DFT results

Task: estimate the r2SCAN meta-GGA result for a neutral Ta monovacancy in orthorhombic TaNiP (Pnma, no. 62) (24-atom supercell, elemental reference states).
Answer: ΔE_f 1.28 eV